DFT results

1. the gas-phase ion-pair formation e⁻ + P(NMe2)2 → P(NMe2)⁺ + NMe2⁻ + e⁻: ωB97M-V//ωB97X-D3(BJ) (remark: not checked against measurements) reaction threshold energy from thermochemistry at 0 K 9.13 eV
2. gas-phase ion-pair formation e⁻ + AlH2(SMe) → AlH2⁺ + SMe⁻ + e⁻: CCSD(T)//ωB97X-D3(BJ) (remark: not checked against measurements) reaction threshold energy from thermochemistry at 0 K 9.20 eV
3. gas-phase dissociative electron attachment e⁻ + Zn(tBu)2 → Zn(tBu)⁻ + tBu: B2GP-PLYP-D3(BJ)//ωB97X-D3(BJ) (remark: not checked against measurements) reaction threshold energy from thermochemistry at 0 K 1.53 eV
4. gas-phase dissociative ionization e⁻ + GaMe(dmae) → Ga(dmae)⁺ + CH3 + 2 e⁻, dmae: 2-dimethylaminoethoxo: B2GP-PLYP-D3(BJ)//ωB97X-D3(BJ) (remark: not checked against measurements) reaction threshold energy from thermochemistry at 0 K 8.51 eV
5. the gas-phase dissociative ionization e⁻ + TaCl4(OH) → TaCl3(OH) + Cl⁺ + 2 e⁻: r2SCAN-D4//ωB97X-D3(BJ) (remark: not checked against measurements) reaction threshold energy from thermochemistry at 0 K 17.00 eV
6. gas-phase electron-impact dissociative ionization AuS + e⁻ → S⁺ + Au + 2e⁻: r2SCAN-D4//ωB97X-D3(BJ) (remark: not checked against measurements; includes a large, rough spin-orbit shift) reaction threshold energy from thermochemistry at 0 K 13.41 eV
7. the gas-phase dissociative ionization e⁻ + NiCl2(thf) → NiCl2⁺ + THF + 2 e⁻, thf: tetrahydrofuran: PBE0-D3(BJ)//ωB97X-D3(BJ) (remark: not checked against measurements; a ground state's spin is unsure) reaction threshold energy from thermochemistry at 0 K 12.26 eV
8. dissociative attachment process e + TiCl3(NCO) → Cl⁻ + TiCl2(NCO) in the gas phase: B2GP-PLYP-D3(BJ)//ωB97X-D3(BJ) (remark: not checked against measurements) reaction threshold energy from thermochemistry at 0 K 0.55 eV
9. process e⁻ + W(OH) → W⁻ + OH (DEA, gas phase): r2SCAN-D4//ωB97X-D3(BJ) (remark: not checked against measurements; includes a large, rough spin-orbit shift; a ground state's spin is unsure) reaction threshold energy from thermochemistry at 0 K 3.33 eV
10. the gas-phase dissociative ionization e⁻ + SiH(OMe)3 → Si(OMe)3⁺ + H + 2 e⁻: ωB97M-V//ωB97X-D3(BJ) (remark: not checked against measurements) reaction threshold energy from thermochemistry at 0 K 10.12 eV
11. electron-attachment-induced PF3 loss from gas-phase Mo(CO)2(PF3) giving Mo(CO)2⁻: B2GP-PLYP-D3(BJ)//ωB97X-D3(BJ) (remark: not checked against measurements) reaction threshold energy from thermochemistry at 0 K 1.34 eV
12. dissociative electron capture by gaseous SiHFCl to give SiHF⁻ and atomic chlorine: ωB97M-V//ωB97X-D3(BJ) (remark: not checked against measurements) reaction threshold energy from thermochemistry at 0 K 2.65 eV
13. electron-impact fragmentation of NbOCl2 gas into the cation NbOCl⁺ and the atomic anion Cl⁻: CCSD(T)//ωB97X-D3(BJ) (remark: not checked against measurements; some of this molecule's thresholds have a large triples correction) reaction threshold energy from thermochemistry at 0 K 9.21 eV
14. the gas-phase dissociative electron attachment e⁻ + MgCl(OEt) → Mg(OEt)⁻ + Cl: B2GP-PLYP-D3(BJ)//ωB97X-D3(BJ) (remark: not checked against measurements) reaction threshold energy from thermochemistry at 0 K 3.60 eV
15. the gas-phase ion-pair formation e⁻ + BClBr2 → BBr2⁺ + Cl⁻ + e⁻: CCSD(T)//ωB97X-D3(BJ) (remark: not checked against measurements) reaction threshold energy from thermochemistry at 0 K 8.58 eV
16. gas-phase dissociative electron attachment e⁻ + PH2(tBu) → PH(tBu) + H⁻: r2SCAN-D4//ωB97X-D3(BJ) (remark: not checked against measurements) reaction threshold energy from thermochemistry at 0 K 2.63 eV
17. the gas-phase dissociative electron attachment e⁻ + AsCl2(SMe) → AsCl2 + SMe⁻: CCSD(T)//ωB97X-D3(BJ) (remark: not checked against measurements) reaction threshold energy from thermochemistry at 0 K 0.69 eV
18. e + HfI4 → I + HfI3+ + 2e (dissociative ionization, gas phase): r2SCAN-D4//ωB97X-D3(BJ) (remark: not checked against measurements) reaction threshold energy from thermochemistry at 0 K 11.00 eV
19. the gas-phase dissociative electron attachment e⁻ + SnCl4(SMe2) → SnCl3(SMe2)⁻ (as loosely held pieces) + Cl: PBE0-D3(BJ)//ωB97X-D3(BJ) (remark: not checked against measurements) reaction threshold energy from thermochemistry at 0 K -0.31 eV
20. dissociative electron capture by BO to give B + O⁻ in the gas phase: PBE0-D3(BJ)//ωB97X-D3(BJ) (remark: not checked against measurements) reaction threshold energy from thermochemistry at 0 K 6.96 eV
21. gas-phase dissociative electron attachment e⁻ + SbMe2(SMe) → SbMe2⁻ + SMe: r2SCAN-D4//ωB97X-D3(BJ) (remark: not checked against measurements) reaction threshold energy from thermochemistry at 0 K 1.69 eV
22. gas-phase ion-pair formation e⁻ + GaBr3(NHMe2) → GaBr2(NHMe2)⁺ + Br⁻ + e⁻: r2SCAN-D4//ωB97X-D3(BJ) (remark: not checked against measurements) reaction threshold energy from thermochemistry at 0 K 6.87 eV
23. gas-phase dissociative electron attachment e⁻ + ZrCl(OMe)3 → ZrCl(OMe)2⁻ + OCH3: B2GP-PLYP-D3(BJ)//ωB97X-D3(BJ) (remark: not checked against measurements) reaction threshold energy from thermochemistry at 0 K 4.39 eV
24. dissociative (e,2e) ionization of gas-phase NbCl5(NH3) to NH3⁺ and neutral NbCl5: B2GP-PLYP-D3(BJ)//ωB97X-D3(BJ) (remark: not checked against measurements) reaction threshold energy from thermochemistry at 0 K 11.15 eV